First-principles data

podlesnoite (BaCa2(CO3)2F2) was studied in r2SCAN, where its E_f equals -2.86 eV/atom.